[rev-vdW-DF2] adsorbed Mo(CO)2 on Mo(321): shortest bond from adsorbate Mo to surface Mo = 2.61 Å, shortest bond from adsorbate C to surface Mo = 2.08 Å, shortest bond from adsorbate O to surface Mo = 2.14 Å, longest Mo-C bond length within the adsorbate = 2.42 Å, Mo-O bond length within the adsorbate = 2.09 Å, longest C-O bond length within the adsorbate = 1.41 Å
[rev-vdW-DF2] MoNF4 on β-Mo2N(001) with both Mo and N atoms in the terminating layer: shortest bond from adsorbate Mo to surface Mo = 2.89 Å, shortest bond from adsorbate F to surface Mo = 2.01 Å, shortest bond from adsorbate N to surface Mo = 2.02 Å, longest Mo-F bond length within the adsorbate = 2.33 Å, Mo-N bond length within the adsorbate = 1.73 Å